Formula, System, Functional, Remark, "Lower bound on log10 of the ratio of uptake rates, Ru(0001) to SiO2, at 150 °C", "Lower bound on log10 of the ratio of uptake rates, Ru(0001) to SiO2, at 250 °C", "Upper bound of log_10(r_Ru(0001)/r_SiO2), r = uptake rate, at 150 °C", "Upper bound of log_10(r_Ru(0001)/r_SiO2), r = uptake rate, at 250 °C"
bare Ru(0001) vs. a-SiO2 (4.1 OH/nm²), "initial uptake of bis(cyclopentadienyl)dihydridomolybdenum with no inhibitor, partial pressure of the precursor: 10 Pa", transition-state theory on rev-vdW-DF2//r²SCAN+rVV10 (no better than guessing on published processes), "this method missed its lab check on sticking probabilities; first steps on ideal surfaces, not a film's selectivity; one patch of a glass that a learned potential made; the limits are for a further step that takes 1 s or no time; the slab has a lower form; this approach missed its lab check on selectivity; uptake on Ru(0001) may be too high; uptake on SiO2 may be too high", 4.5, 4.5, 7.5, 6.9